{"formula": "Mn₃Fe", "sg": "Immm", "xc": "r²SCAN", "largest sphere-integrated spin magnetisation [μ_B]": 3.30}